DFT results

monoclinic Ba3Sr2Ti5O15 (C2/m) by HSEsol → a-axis lattice constant 16.594 Å, cell parameter along the b axis 5.536 Å, length of lattice vector c 6.780 Å, angle between the a and c axes 105.80 deg